Simulation summary

We ran r²SCAN on Ir on Hf's site in monoclinic HfO2 (P21/c) (net spin 1 μB at charge 0 and 0 μB at charge -1) (remark: the host also self-traps holes; such values missed their lab check) and found that its luminescence band width at 0 K for capture of a hole by the defect with charge -1 is 0.47 eV.